Calculated properties

compound & system & functional & remark & free energy of the pre-reaction complex with respect to the isolated reactants at 25 °C [kJ/mol] & Gibbs free energy of the first transition state (Ge-O bond formation and H transfer) relative to the separated reactants at 25 °C [kJ/mol] & Gibbs energy change from the separated reactants to the first intermediate (adduct) at 25 °C [kJ/mol] & ΔG_TS2 (Ge-Ge breaking, T = 25 °C, relative to the free reactants) [kJ/mol] & Gibbs energy of the 2nd intermediate with respect to the infinitely separated reactants at 25 °C (bond ruptured, new group attached to the centre) [kJ/mol] & G_rel of the 3rd TS (H transfer, T = 25 °C, zero at separated reactants) [kJ/mol] \\
\hline
breaking of the germanium-germanium bond in GeH₂(OH)-GeH₃ (a molecular model of germanium) by the OH⁻ ion in water & extra explicit waters: 3, etchant: 1 M, mechanism: associative & LC-ωPBE-D3(BJ)/SMD//B3LYP-D4 & this method missed its lab check & 18.2 & 44.0 & 40.0 & 87.9 & 72.9 & 87.6 \\